{"formula": "SiH₄* dissociation to SiH₃* + H* on the (101̄2) face of Si-terminated TaSi₂ carrying 7.9 CH₃O per nm²", "case": "simulation cell of 1.53 nm² in the surface plane", "xc": "optB88-vdW//rev-vdW-DF2", "remark": "the same calculation in rev-vdW-DF2 missed its lab check on clean surfaces' barriers; the layer has a lower arrangement that the search missed; the surface itself rearranges; counts from the reactant's rearranged layer; the top may be too high, as its layer is in a higher form than the reactant's; the search may have missed a lower arrangement of the layer; may include a further rebuilding of the surface; it binds differently on the clean surface", "energy of the transition state less that on the clean surface, both relative to the gas [eV]": 0.83}
{"formula": "*Al(C₂H₅)₃ decomposition to *Al(C₂H₅)₂ + *C₂H₅ over the Al-terminated (100) facet of RuAl already covered by 5.6 Cl adatoms per nm²", "case": "simulation cell of 1.07 nm² in the surface plane", "xc": "rev-vdW-DF2", "remark": "this method missed its lab check on clean surfaces' barriers; the search may have missed a lower arrangement of the layer; it binds differently on the clean surface", "energy of the transition state less that on the clean surface, both relative to the gas [eV]": -0.56}